DFT results

PBEsol at r2SCAN's lattice predicts that F on O's site next to P on Si's site in Si2N2O (Cmc21) (charge -2, C1 symmetry) has a F–Si bond length at the defect of 1.587 Å.